{"compound": "Bi2S3 (bismuth(III) sulfide)", "space_group": "P63mc", "method": "rev-vdW-DF2", "calculated energy gap [eV]": 0.66, "lab value": "Bi2S3 (Pnma): band gap = 1.3 eV (298 K)"}
{"compound": "orthorhombic distrontium germanide", "space_group": "Pnma", "method": "DFT (r2SCAN)", "calculated energy gap [eV]": 0.68}